ordered Cs₀.₅Rb₀.₅ZnI₃ (No. 8) was studied in r2SCAN+D3(BJ) (remark: doubtful: it includes the strain energy of another functional's geometry), where its energy relative to the composition-weighted average of CsZnI₃ and RbZnI₃ in their Cmc21 forms equals 0.046 meV/atom.